Calculated properties

r2SCAN meta-GGA run on (010)-oriented wurtzstannite Cu2GeS4Zn surface finished: surface energy = 0.28 J/m2